## As3Ga2In4Sb3 [P3m1], +0.5% axial strain in the [1-100] direction
PET-OMat-S (machine-learned potential) results
lowest zone-center optical phonon frequency (negative if imaginary): 23.45 cm⁻¹

## TiSi4C5 [Cm]
DFT-PBEsol results
lowest zone-center optical phonon frequency (negative if imaginary): 133.6 cm⁻¹

## In4P3Sb [Pmm2], constrained to the In4As3Sb lattice
DFT-r2SCAN results
lowest zone-center optical phonon frequency (negative if imaginary): 50.88 cm⁻¹

## PdPtH6 [R-3], +0.8% biaxial strain in the (10-10) plane
SevenNet-l3i5 (machine-learned potential) results
lowest zone-center optical phonon frequency (negative if imaginary): -441.5 cm⁻¹

## As5BGa4 [I-4m2], +1% axial strain in the [100] direction
CHGNet 0.3.0 (machine-learned potential) results
lowest zone-center optical phonon frequency (negative if imaginary): -188.2 cm⁻¹

## As2CaMn2 [P-3m1], biaxially strained by +2% in the (0001) plane
DFT-r2SCAN results
remark: not the ground state
lowest zone-center optical phonon frequency (negative if imaginary): 90.13 cm⁻¹

## AgS2Sc [P-42_1m]
DFT-r2SCAN results
lowest zone-center optical phonon frequency (negative if imaginary): 42.14 cm⁻¹
average lattice thermal conductivity at room temperature: 1.562 W m-1 K-1
κL perpendicular to c at room temperature: 1.480 W m-1 K-1
κL,c(300 K): 1.728 W m-1 K-1
Tr(κL)/3 at room temperature with zero isotopic mass variance: 1.566 W m-1 K-1

## CaGeN [P4/nmm], +3% strain along [001], no Poisson relaxation
DFT-PBEsol results
lowest zone-center optical phonon frequency (negative if imaginary): 117.0 cm⁻¹

## In2PAs [P3m1], +2.4% biaxial strain in the (0001) plane, other dimensions held
DFT-r2SCAN results
lowest zone-center optical phonon frequency (negative if imaginary): 40.00 cm⁻¹

## Ni2Te [Cmcm]
DFT (LDA) results
lowest zone-center optical phonon frequency (negative if imaginary): 81.98 cm⁻¹

## BPt2 [Pnnm]
PET-OMat-S (machine-learned potential) results
lowest zone-center optical phonon frequency (negative if imaginary): 73.40 cm⁻¹

## CaF2-type nickel disilicide, biaxially strained by +0.75% in the (110) plane
HISS results
lowest zone-center optical phonon frequency (negative if imaginary): 315.5 cm⁻¹

## GePb4Se3Te2 [R3m], constrained to the Pb4SnSe3Te2 lattice
GFN1-xTB (tight binding) results
lowest zone-center optical phonon frequency (negative if imaginary): -136.9 cm⁻¹

## GaBiO4 [Cmmm], +6.75% shear strain between [100] and [001]
BEEF-vdW results
remark: doubtful
lowest zone-center optical phonon frequency (negative if imaginary): 83.69 cm⁻¹

## LiNaSe3Zr [C2/m]
DFT-PBEsol results
lowest zone-center optical phonon frequency (negative if imaginary): 57.16 cm⁻¹

## hafnium(IV) oxide (HfO2) [Pbca]
DFT-r2SCAN results
lowest zone-center optical phonon frequency (negative if imaginary): 79.46 cm⁻¹
mean high-frequency relative permittivity: 4.160
mean long-wavelength refractive index: 2.039
measured: HfO2 (phase not stated): electronic permittivity = 4 (from refractive index squared), refractive index = 1.95 (infrared)